[r²SCAN] Cd2GeO4 in I-42m: heat of formation = -1.50 eV atom⁻¹